tetragonal LaAl12 (I4/mmm), (1 0 1) face
functional: DFT-r2SCAN
surface energy: 0.94 J/m²

NP-LaPdSn, (2 0 1) face
functional: r2SCAN+rVV10
surface energy: 1.20 J/m²

hexagonal BaAuAs (P6_3/mmc), (0001) face
functional: DFT-r2SCAN
remark: on (0001), next to Ba
barrier to splitting gaseous CO2 in r2SCAN: 0.011 eV
barrier to splitting adsorbed CO2 in r2SCAN: 1.04 eV
transition-state energy for splitting CO2 in r2SCAN: 0.01 eV
energy of CO2's fragments side by side in r2SCAN: -0.01 eV

pyrochlore cadmium pyroantimonate, (2 1 1) face
functional: DFT-r2SCAN
surface energy: 1.82 J/m²

triclinic Ca3NiTi8F40 (P1)
functional: DFT-PBEsol
volume: 15.4 Å³ per atom

aragonite-type lanthanum orthoborate, (0 1 1) face
functional: DFT-r2SCAN
surface energy: 0.95 J/m²

AgCSO3F3 (R-3)
functional: r2SCAN+rVV10
net magnetic moment: 0.00 μB per atom

Rh3CuAl2 (P4/mmm)
functional: DFT-r2SCAN
volume: 13.0 Å³ per atom

orthorhombic HfSnO4 (Cmmm)
functional: DFT-HSE06
calculated least direct gap: 4.17 eV
calculated band gap with spin-orbit coupling: 4.17 eV

β-Zr2N2S
functional: DFT-HSE06
calculated least direct gap: 2.63 eV

orthorhombic Ag3CuCl4 (Pmn2_1)
functional: DFT-HSE06
calculated band gap: 2.04 eV

tetragonal Ti4Co4Ge7 (I4/mmm)
functional: DFT-r2SCAN
bulk modulus: 172 GPa

Y6GaTe2S3 (C2/m)
functional: r2SCAN+rVV10
density: 5.41 g/cm³
energy above competing phases: 52 meV/atom
cohesive energy: 5.41 eV/atom
states at Fermi level: 0.39 per eV per atom

Zr4GaC2 (P63/mmc)
functional: DFT-r2SCAN
mean surface energy of the equilibrium shape: 1.903 J/m²
flatness of the equilibrium shape: 1.06
elongation of the equilibrium shape: 1
sphericity of the equilibrium shape: 0.93
formation energy of a 5 nm particle: -0.515 eV per atom

monoclinic C6H6ON2S2 (P2_1)
functional: r2SCAN+rVV10
net magnetic moment: 0.00 μB per atom

rhombohedral MgAl10O16 (R3m), (10-14) face
functional: DFT-r2SCAN
remark: may be polar
surface energy: 1.87 J/m²

orthorhombic TbPt2Al (Pnma)
functional: DFT-r2SCAN
shear modulus: 36 GPa
Young's modulus: 97 GPa

monoclinic Na(O2)2 (P2/m)
functional: DFT-HSE06
calculated band gap: 1.57 eV

cubic PaCo3 (Pm-3m)
functional: DFT-r2SCAN
formation energy: -0.14 eV per atom

Li3Cu3Al2 (R3m)
functional: DFT-r2SCAN
mean energy of a set of vacancies: 0.59 eV

triclinic CaMn4O8 (P-1)
functional: DFT-r2SCAN
formation energy: -2.25 eV per atom

CrZrSbO6 (P42nm)
functional: DFT-HSE06
net magnetic moment: 0.00 μB per atom

Ba4Fe4O11 (P1)
functional: DFT-r2SCAN
formation energy: -2.29 eV per atom

PrCu4Ga8 (I4/mmm)
functional: DFT-r2SCAN
bulk modulus: 97 GPa

tetragonal Mg2PdAg (P4/mmm)
functional: DFT-r2SCAN
formation energy: -0.47 eV per atom

tetragonal TbCoC (P4_2/mmc)
functional: DFT-r2SCAN
formation energy: -0.38 eV per atom

trigonal HfFe3 (P3m1)
functional: DFT-r2SCAN
density: 10.30 g/cm³
energy above competing phases: 21 meV/atom
cohesive energy: 5.26 eV/atom
states at Fermi level: 0.46 per eV per atom

orthorhombic CuSe3Br (Pmna)
functional: r2SCAN+rVV10
shear modulus: 14 GPa
Young's modulus: 35 GPa

tetragonal PdCu3Ga8 (P4/mmm), N at an interstitial site
functional: DFT-r2SCAN
binding energy of one added N atom: -1.54 eV
volume that one added N atom takes up: 14.9 Å³
change of the cell's net moment with one N atom added: 0.00 μB

orthorhombic Ca3VN3 (Cmcm)
functional: DFT-HSE06
calculated least direct gap: 1.90 eV

α-silver vanadium trioxide
functional: DFT-r2SCAN
net magnetic moment: 0.00 μB per atom

Mn6ZnGaN2 (P4/mmm), (001) surface
functional: DFT-r2SCAN
surface energy: 1.23 J/m²